Calculated properties

Compound, System, Method, Remark, log10(R_Ru(0001)/R_HfO2) for uptake at 150 °C, log10(R_Ru(0001)/R_HfO2) for uptake at 250 °C, log10(R_Ru(0001)/R_HfO2) for uptake at 350 °C
bare Ru(0001) versus amorphous HfO2 with 6.7 OH per nm², "initial uptake of tetraisopropoxohafnium with no inhibitor, precursor at 10 Pa", transition-state theory on r²SCAN+rVV10 (no better than guessing on published processes), "this method missed its lab check on sticking probabilities; first steps on ideal surfaces, not a film's selectivity; one patch of a glass that a learned potential made; this approach missed its lab check on selectivity; uptake on HfO2 may be too high; uptake on Ru(0001) may be too high", 0.0, 0.0, 0.0